With r2SCAN+rVV10, we obtain for Fe6In2SnPb3 (Imm2) (remark: not the ground state; doubtful: it includes the strain energy of another functional's geometry) an enthalpy of mixing ΔH_mix from the P6/mmm end members Fe3InSn2 and Fe3InPb2 of 6.411 meV/atom.